Calculated properties

* wurtzite AlN (space group P63mc), Zn on Al's site next to interstitial H, charge -1, spin 1/2, about Cs symmetry, nucleus: N with 3 Al at 1.84 to 1.88 Å, 1 Zn at 2.04 Å and 1 H at 2.07 Å, 2.07 Å from the atom with the most spin, mean of 2 alike: r2SCAN on HSE06 geometries (remark: this charge is never the stable one; the sign means little, as η is near 1) ¹⁴N nuclear quadrupole coupling constant 0.46 MHz
* h-BN (space group P63/mmc), Mg on B's site next to interstitial H, at the measured lattice, charge +1, spin 1/2, about C1 symmetry, nucleus: N with 3 B at 1.44 to 1.46 Å, 2.42 Å from the atom with the most spin: r2SCAN on HSE06 geometries ¹⁴N nuclear quadrupole coupling constant 0.22 MHz, net spin within the atom's Voronoi cell 0.047 electrons